DFT results

DFT (r2SCAN) run on cubic ScCo intermetallic (Pm-3m) finished: formation energy = -0.29 eV per atom
an independent-particle absorption spectrum (r2SCAN, shifted to HSE06's gap) run on tetragonal sodium calcium copper oxide NaCaCuO2 (I4mm), gap: HSE06, wavelength: 589, thickness: 500 finished: computed height of the onset of absorption above the band gap = 0.82 eV, refractive index at 589 nm = 2.07, birefringence at 589 nm = 0.011